Q: What does r2SCAN+rVV10 give for BiK2CsCl6 in C2/c, No. 15?
A: The heat of formation is -1.95 eV per atom.

Task: estimate the r2SCAN+rVV10 result for La4GeAs2Te in P2/m, No. 10.
Answer: reflectivity at 450 nm 33 %, reflectivity at 550 nm 32 %, reflectivity at 633 nm 32 % and reflectivity at 650 nm 32 %

Task: estimate the r2SCAN result for V3Sr5O13 in P6_3/m, No. 176.
Answer: average Bader volume per Sr atom 17.1 Å3, average Bader volume per V atom 7.5 Å3 and average Bader volume per O atom 16.8 Å3

Q: What does r2SCAN give for Sc4SiSe3 in I4/mmm, No. 139?
A: The bulk modulus B_0 is 85 GPa.